Interstitial As in the core of the full 60° dislocation of Si [Fd-3m] (Burgers vector 1/2⟨110⟩, line along ⟨110⟩, glide plane (111), core structure: glide set, with a 5/7 ring and its core atoms paired along the line, one defect per 15.4 Å of line) was studied in DFT (r2SCAN), where its dNN(As), bulk, q = 0 equals 2.26 Å, its Lowdin charge of As, bulk defect in charge state 0 equals -0.04 e, its Hirshfeld moment on the As atom in the bulk crystal (q = 0) equals 0.35 Bohr magnetons and its ΔV_rel (bulk, q = 0) equals 19.9 Å^3.